Compound; Space group; System; Functional; Remark; Result
B5N2P2Sb; R3m; -; HSE; doubtful: it includes the strain energy of another functional's geometry; heat of formation 0.17 eV/atom
Pt10PbGe; Pmmm; -; GGA-PBEsol; -; θD^el 208.1 K
O (oxygen); I4/mmm; at 2 gigapascals; r2SCAN+D3(BJ); -; "electronic DOS in a window of about ±0.2 eV centered on the Fermi energy 0.366 states/eV per atom; Fermi velocity averaged over the Fermi surface 5.881 10⁵ m/s"
C2H4N4; Cc; -; r2SCAN+D3(BJ); -; calculated energy gap 5.59 eV
Ti₂HfMoC₄; C2/m; -; HSE; -; heat of formation -0.75 eV/atom
Sn₆GeSi₅; P3m1; -; r²SCAN; -; volume per atom 27.4 A^3/atom
WS₂ (tungsten disulfide); -; 2D form, biaxially strained in plane by -1%; Stillinger-Weber (force field); -; "energy relative to the unstrained structure 2.822 meV per atom; mean in-plane stress (σxx + σyy)/2 (negative in compression) -1.636 N/m"
K₃RbMgP₂; R3m; -; PET-MAD-S 1.6 (machine-learned potential); without LO-TO splitting; highest phonon wavenumber at q = 0 (without LO–TO splitting) 468 cm^-1
NiAs-type palladium monotelluride; -; -; optB88-vdW; -; "electronic DOS in a window of about ±0.2 eV centered on the Fermi energy 0.522 states/eV per atom; Fermi velocity averaged over the Fermi surface 5.605 10⁵ m/s"
SrAuAs; P6̄m2; +1.2% isotropic strain within the (0001) plane; DFT-LDA; -; "electronic DOS in a window of about ±0.2 eV centered on the Fermi energy 0.229 states/eV per atom; Fermi velocity averaged over the Fermi surface 3.839 10⁵ m/s; energy relative to the unstrained structure 4.230 meV per atom; average in-plane normal stress (+ tensile, − compressive) 2.435 GPa"
BaPdAgGa; R3m; -; SevenNet-0 (machine-learned potential); -; volume per atom 25.7 A^3/atom
Nb2MoRu; P4/mmm; -; HSE; doubtful; Fermi velocity averaged over the Fermi surface 5.791 10⁵ m/s